Computed values

Si2N2O (Cmc21), Zn on Si's site, net spin 1 μB at charge -1 and 0 μB at charge -2 by DFT-HSE06 (remark: such values missed their lab check) => emission width at 0 K (electron capture at charge -1) 0.64 eV
InGaZnO4 (amorphous, low density, 5.24 g/cm³), O atom (of a hydroxyl; neighbours Zn at 2.12 Å (which has 4 O), In at 2.29 Å (5 O), In at 2.60 Å (6 O); H at 0.986 Å; 0.99 Å from the defect) at interstitial H (charge +1; as a hydroxyl; nearest metals Zn at 2.6 Å, Zn at 2.6 Å, In at 2.8 Å, In at 2.9 Å and Ga at 3.2 Å) by LAK ΔSCF on r²SCAN geometries (remark: a learned potential made the glass; without the cell's charged background, about 0.2 eV higher per unit of positive charge) => core-level O 1s binding-energy shift (relative to its element's mean in the defect-free film) 0.63 eV
gas-phase reaction CHF3 → CHF2 + F by r²SCAN+rVV10//PBE0-D3(BJ) (remark: not checked against measurements) => reaction enthalpy at 298 K 517.2 kJ/mol
isolated system of one neutral sulfur atom and one neutral strontium atom, lowest electronic state found, spin-unrestricted by scalar-relativistic r²SCAN => net number of unpaired spins (0.5 Å apart) 2, net number of unpaired spins (0.6 Å apart) 2, net number of unpaired spins (0.7 Å apart) 2, net number of unpaired spins (0.8 Å apart) 2, net number of unpaired spins (0.9 Å apart) 2, net number of unpaired spins (1 Å apart) 2
hcp Sr, r2SCAN structure by LAK => ballistic conductance per area (across the (0001) plane) 0.293 ×10¹⁵ S/m², ballistic conductance per area (across the (10-10) plane) 0.215 ×10¹⁵ S/m², ballistic conductance per area (across the (11-20) plane) 0.220 ×10¹⁵ S/m², ballistic conductance per area (across the (10-11) plane) 0.252 ×10¹⁵ S/m²
a single Mo adatom on two layers of pseudomorphic Mo on W(110) by transition-state theory on RPBE with r²SCAN+rVV10's prefactor (remark: not checked against measurements; the added element's arrangement is assumed) => rate per path of hopping in the easiest direction (25 °C) 180 s⁻¹, rate per path of hopping in the easiest direction (100 °C) 19000 s⁻¹, rate per path of hopping in the easiest direction (250 °C) 3.9e+06 s⁻¹, rate per path of hopping in the easiest direction (400 °C) 7.3e+07 s⁻¹
gaseous ZrF2Cl2⁻, doublet, anion of: dichlorodifluorozirconium by ωB97X-D3(BJ) => Zr-F distance (center to ligand) 1.965 Å, Zr-Cl distance (center to ligand) 2.454 Å, Cl-Zr-Cl angle 139 degrees, Cl-Zr-F angle 97 degrees, F-Zr-F angle 138 degrees
the reaction CH2C(CH)O* → CH2C(C)O* + H* on Ru(0001) by RPBE//rev-vdW-DF2 => activation barrier from the adsorbed reactant 0.41 eV
isolated system of one neutral sodium atom and one neutral titanium atom, lowest electronic state found, relative to the separate atoms by scalar-relativistic PBE0 (remark: not checked against measurements) => interaction energy (2.6 Å apart) -0.382 eV
porous organosilicate glass (SiCOH) with two methyl groups to three Si (modelled as Si27C18O45H54), reaction Si-O + HBr → Si-Br + H-O of one molecule with one Si-O bond, mean over 3 typical bonds by r²SCAN+rVV10 (remark: barely checked against measurements; the glass is a bond-switching model; probably about 0.2 eV too low, to judge by coupled cluster on molecules) => transition-state energy (relative to the free gas and the empty glass) 1.18 eV, activation barrier (from the molecule's lowest state beside the bond) 1.53 eV
hydroxylated m-ZrO2(-111) (4.5 bridging OH nm⁻²) after exchange of 4.5 OH nm⁻² for F, 1.33 nm² cell by HSE06//r²SCAN+rVV10 => shift of the vacuum level from the unmodified surface (against the potential deep in the slab) 0.86 eV
bare TiN(100), reaction Ru(EtCp)(dmpd) → Ru(EtCp)* + dmpd* (Ru(EtCp)(dmpd) = (2,4-dimethylpentadienyl)(ethylcyclopentadienyl)ruthenium) at a full inhibitor layer of butanethiol (bound by BuSH → C4H9S* + ½ H2; 5.6 per nm²), less one molecule per cell,, 1.78 nm² cell, gas at 10 Pa by transition-state theory on rev-vdW-DF2//r²SCAN+rVV10 (remark: not checked against measurements; from a constrained structure, not a true saddle; its electronic state is in doubt; the inhibitors move aside, over an unknown barrier; the reference layer relaxed to a lower form; with estimated vibrations) => log10 of the rate constant of the reaction from the adsorbed state in s⁻¹ (250 °C) -70.1
gaseous Nb(OMe)3, name: trimethoxoniobium by ωB97M-V//ωB97X-D3(BJ) => change in the cation's energy on relaxing from the neutral's geometry -0.12 eV
amorphous-phase Ta2O5, one Ar atom, at one cell's bottleneck, in a ring of 5 Ta and 5 O atoms, centred 1.35 Å from the nearest atom of the undisturbed glass, closest contact Ar to O 2.48 Å by r²SCAN+rVV10 (remark: not checked against measurements; a learned potential made the glass; bonds of the glass change) => barrier to permeation (highest point of the easiest path through the glass, relative to the free gas) 3.54 eV, barrier to diffusion (highest point of the easiest path through the glass, relative to the lowest site) 3.88 eV, zero-point correction to the barrier to permeation 0.04 eV
InP (F-43m), slip by 1/2[1-10] on (111), in the glide set by PBEsol on r²SCAN geometries (remark: not checked against measurements) => unstable stacking fault energy (also relaxed sideways) 1105 mJ/m²
surface reaction H2* + O* → OH* + H* on the Mo(111) surface by rev-vdW-DF2 (remark: this method missed its lab check) => activation barrier from the separately adsorbed reactants 0.48 eV